Simulation summary

Crystal & Space group & System & Theory & Remark & Result \\
\hline
TiSi2 & Cmcm, No. 63 & Ar diffusing interstitially, Ar replacing and ejecting Si, along [001], the fastest direction, Ar pressure 1 bar, assuming the solution stays dilute and no compound forms & r2SCAN+rVV10 + harmonic transition-state theory on rescaled r2SCAN geometries and vibrations & not checked against measurements; the lowest interstitial has a host atom off its site, which may take a high barrier to reach; the small cell strains the interstitial, raising its energy; the small cell strains the saddle, raising its energy; the barrier within one plane is at rougher settings; one saddle of the network is mostly a move of host atoms, with an assumed prefactor; one hop wasn't confirmed by a DFT saddle, so a barrier may be higher; a lower path may have been missed; reaching this path from the most stable site may cost more & log10 of the permeability in atoms/(m s) (100 °C) -142.9; log10 of the permeability in atoms/(m s) (400 °C) -72.6; log10 of the permeability in atoms/(m s) (800 °C) -40.0 \\
h-BN & - & defect pair of Mg substituting for B and C substituting for B, at the measured lattice, charge +1, spin 1/2, about C1 symmetry, nucleus: Mg with 4 N at 1.94 to 2.14 Å, part of the defect, 1.97 Å from the atom with the most spin & DD-PBE0 on HSE06 geometries & the isotropic part lacks core polarization & isotropic ²⁵Mg hyperfine coupling a 8.66 MHz; axial ²⁵Mg hyperfine coupling b (A∥ = a + 2b) -0.76 MHz \\
In-Ga-Zn oxide (amorphous, 2:3:1 metal atomic ratio) & - & O atom (bonded to 1 In and 2 Ga; 2.38 Å from the defect) at an O vacancy (charge 0; the missing O was bonded to 2 In, 1 Ga and 1 Zn; nearest metals Zn at 1.4 Å, In at 1.8 Å, In at 2.3 Å, Ga at 2.7 Å and Ga at 3.8 Å) & LAK on r2SCAN geometries & such values missed their lab check; a learned potential made the glass & quadrupole coupling C_Q of ¹⁷O 5.31 MHz \\
Pt & Fm-3m, No. 225 & vacancy-trapped bromine & r2SCAN+rVV10 on rescaled r2SCAN geometries & not checked against measurements; run without spin, though r2SCAN would give the crystal moments; the small cell strains the interstitial, raising its energy & log10 of the vacancies per host atom needed to trap half of the Br (100 °C) -66.5; log10 of the vacancies per host atom needed to trap half of the Br (400 °C) -37.7; log10 of the vacancies per host atom needed to trap half of the Br (800 °C) -24.3 \\
CH2NCCH on θ-CuAl2(101), Al/Cu termination & - & - & optB88-vdW//rev-vdW-DF2 & the same calculation in rev-vdW-DF2 missed its lab check & adsorption energy (negative if bound) -2.63 eV; formation energy (against CH4(g), NH3(g) and H2(g)) 4.50 eV \\
aqueous-phase reaction between HOCl and SiH(OH)(SiH3)2 forming HCl and Si(OH)2(SiH3)2 & - & purely implicit solvation in pure water, undissociated molecules at 1 M & ωB97M-V/SMD//B3LYP-D4 & checked against only a few measurements & Gibbs energy of reaction at 25 °C -346.2 kJ/mol; electronic energy of reaction -354.4 kJ/mol \\
ordered GeSe0.75S0.25 & P-1, No. 2 & I substituting for S, chemically ordered alloy & r2SCAN+rVV10 with HSE06 band edges + a hydrogenic model with r2SCAN's band mass & this method missed its lab check & transition level above valence band (+1/0) 1.44 eV; transition level below conduction band (+1/0) 0.01 eV \\
Cp2WH2/O2 thermal ALD of W on W(110) & - & doses: 10 Pa for 2 s then 100 Pa for 10 s, with 5 s purges & a mean-field microkinetic model on rev-vdW-DF2 (worse than guessing on published processes) & this model missed its lab check; the growth of metal is probably false, as such processes give oxides; the precursor already loosens a ligand as it lands; the model has no sink for the precursor's carbon, so any that stays limits growth; saturation is unsure, as dense layers rebuild the surface; self-limited growth & net W growth per cycle (300 °C) 1.8 atoms/nm²; net W growth per cycle (400 °C) 1.8 atoms/nm² \\